Simulation summary

Formula, Space group, System, Functional, Result
samarium scandium gold antimonide Sm2ScAu3Sb4, I-42d, -, r²SCAN, bulk modulus 86 GPa
indium aluminum arsenide In3AlAs4, P-43m, (100) surface, r²SCAN+rVV10, surface energy 0.92 J m⁻²